{"formula": "alpha-quartz SiO2", "case": "copper interstitial (Cu_i), charge +2, spin 1/2, about C1 symmetry, nucleus: O with 2 Si at 1.65 to 1.67 Å and 1 Cu at 2.23 Å, 2.23 Å from the atom with the most spin", "xc": "DD-PBE0 on HSE06 geometries", "remark": "the sign means little, as η is near 1", "e²qQ/h for ¹⁷O [MHz]": 4.61}
{"formula": "AlN(10-10), with one NH2 on each top Al and one H on each top N", "case": "C atom (in C2H5Al; bonded to 3 H and C) of the adsorbed product of the step N-H* + N-AlEt2* → (N)2AlEt* + C2H6 (earlier: AlEt3 monomer binds at N-H and loses Et as C2H6), coverage 1.08 per nm²", "xc": "PBEsol ΔSCF on r2SCAN+rVV10 geometries", "remark": "not checked against measurements; the product may have lower forms", "C 1s core-level shift with respect to C bound to 3 H and one C in gas-phase triethylaluminum [eV]": -1.32}
{"formula": "amorphous InGaZnO4", "case": "O atom (bonded to 2 In, 1 Ga and 1 Zn; 2.91 Å from the defect) at an O vacancy (charge 0; the missing O was bonded to 3 In; nearest metals In at 1.7 Å, In at 1.8 Å, In at 2.1 Å, Zn at 3.1 Å and In at 3.2 Å)", "xc": "r2SCAN meta-GGA", "remark": "not checked against measurements; a learned potential made the glass; with the core hole its sign may differ", "O 1s binding energy shift in the initial-state approximation, relative to the O mean in the pristine film [eV]": 0.48, "ΔEB(O 1s, initial state) with respect to the same site in the defect-free cell [eV]": 0.13}
{"formula": "aqueous conversion of [Al(C2H5NO2)(OH)(H2O)4]²⁺ (octahedral, singlet, ligand bound by 1 carboxyl O, protonated at amine N) to [Al(C2H4NO2)(H2O)4]²⁺ (octahedral, singlet, ligand bound by 1 amine N and 1 carboxyl O)", "case": "balanced by liquid water; ligand, in any protonation state: glycinate", "xc": "ωB97M-V/SMD//B3LYP-D4 with 12 explicit outer waters and a learned potential's vibrations", "remark": "not checked against measurements; unsure by about 10 kJ/mol", "standard Gibbs free energy change at 25 °C [kJ/mol]": 2.0}
{"formula": "amorphous In-Ga-Zn-O (In:Ga:Zn = 1:3:6)", "case": "Ga atom (bonded to 4 O; 2.26 Å from the defect) at interstitial H (charge -1; as a hydroxyl; nearest metals Ga at 2.3 Å, Zn at 2.4 Å, Zn at 2.5 Å, Zn at 2.6 Å and Zn at 2.6 Å)", "xc": "LAK on r2SCAN geometries", "remark": "such values missed their lab check; a learned potential made the glass; metals trap two of the electrons, and in HSE06 such forms are almost never as stable as charge +1; includes a lasting rearrangement of the glass", "⁷¹Ga quadrupole coupling constant (C_Q) [MHz]": -20.6}
{"formula": "antipolar o-HfO2 (Pbca) with 6.25% Al cation substitution compensated by 1.56% vacancies on the O sublattice", "case": "coherent with the (001) plane of the polar phase at -3% biaxial strain, in its own most stable orientation, one SQS supercell (Hf30Al2O63)", "xc": "DFT (PBEsol)", "remark": "not checked against measurements", "computed Eg (counting any defect levels) [eV]": 3.69}
{"formula": "orthorhombic ScSi", "sg": "Cmcm", "case": "silicon self-interstitial (Si_i)", "xc": "DFT (PBEsol)", "remark": "not checked against measurements", "effective formation energy at 300 °C and exact stoichiometry [eV]": 2.95}
{"formula": "SiN:H (amorphous, H content 20 at.%, model Si44N62H26)", "case": "reaction Si-N + H2O → Si-OH + H-N of one molecule with one Si-N bond, one site picked for a low TS, d(Si–N) = 1.74 Å, CN(attacked Si) = 4 N, CN(leaving N) = 1 H + 2 Si, angles to the bond at N = 115°, 124°", "xc": "PBE0-D3(BJ) on r2SCAN+rVV10 geometries", "remark": "barely checked against measurements; the glass is a bond-switching model; probably about 0.2 eV too low, to judge by coupled cluster on molecules; the attacked bond doesn't fully break", "ETS (vs. free gas + empty glass) [eV]": 0.11}
{"formula": "hydrogen at the coincidence-lattice interface of rhodium (111) with the (0001) face of β-phase Si3N4", "case": "area per solute 1.56 nm², supercell with 25:3 surface cells, rotation angle 30°, in-plane strains in Si3N4 of 2% and 2%", "xc": "r2SCAN meta-GGA", "remark": "not checked against measurements; an idealized interface, with no sites tried inside the Si3N4; the host has moments that may be an artifact; includes a transfer of charge that parted faces wouldn't have", "free-surface segregation energy from an interstitial site in bulk Rh (negative if bound), solute on the Si3N4 fracture surface [eV]": -1.34}
{"formula": "one F atom replacing one O atom in amorphous In-Zn oxide (In:Zn atomic ratio 1:1)", "case": "on the oxygen site formerly bound to zinc at 1.96 and 2.22 Å and to indium at 2.09 and 2.14 Å", "xc": "DD-PBE0", "remark": "a learned potential made the glass; not checked against measurements; one site in one model; includes a lasting rearrangement of the glass", "(+/-) transition level below the conduction band [eV]": -0.99}
{"formula": "Si(OEt)4 adsorbed on Si(100)-(2×1), with one NH2 and one H on each dimer, and every NH2 on the same side of the row", "case": "coverage 0.85 per nm², intact", "xc": "r2SCAN+rVV10", "net Bader charge of the adsorbate [e]": -0.02, "adsorbate-induced shift of the vacuum level [eV]": -0.32}
{"formula": "free pair of neutral gallium atoms", "case": "lowest state found, referenced to the free atoms", "xc": "scalar-relativistic r2SCAN", "remark": "not checked against measurements", "interaction energy at a separation of 0.25 Å [eV]": 9829.1, "interaction energy at a separation of 0.3 Å [eV]": 6468.7, "interaction energy at a separation of 0.35 Å [eV]": 4301.8, "interaction energy at a separation of 0.4 Å [eV]": 2919.5, "interaction energy at a separation of 0.45 Å [eV]": 2061.4, "interaction energy at a separation of 0.5 Å [eV]": 1505.3}